Computed values

Q: What does PBEsol on HSE06 geometries give for a pair made of a niobium dopant on a tin site and a vacancy on the tin sublattice in tetragonal rutile stannic oxide (charge -2, spin 1/2, about C1 symmetry, nucleus: Sn with 6 O at 1.93 to 2.12 Å, 2.1 Å from the atom with the most spin) (remark: the isotropic part lacks core polarization)?
A: The isotropic ¹¹⁹Sn hyperfine coupling a is 220 MHz and the axial ¹¹⁹Sn hyperfine coupling b (A∥ = a + 2b) is 4.57 MHz.